Calculated properties

amorphous SiO2 with 4.1 OH/nm², (1-ethyl-1,4-cyclohexadiene)(ethylbenzene)ruthenium adsorbed on a full inhibitor layer of (dimethylamino)trimethylsilane (bound by SiMe3(NMe2) + H* → SiC3H9* + C2H7N; 2.8 per nm²), simulation cell cross-section 1.45 nm² by transition-state theory on HSE06-D3(BJ)//r²SCAN+rVV10 (remark: not checked against measurements; crowded by its periodic images; one patch of a glass that a learned potential made; the slab has a lower form; with estimated vibrations) => log10 of the molecular desorption rate constant in s⁻¹ at 150 °C 11.9